Formula  System  Functional  Remark  ⁶⁷Zn NMR quadrupolar coupling parameter C_Q [MHz]
low-density non-crystalline InGaZnO₄ (mass density 5.53 g/cm³)  Zn atom (bonded to 4 O at 1.96 to 2.04 Å), quenched structure 4, no defects  r2SCAN with semicore states  such values missed their lab check; a learned potential made the glass  -11.6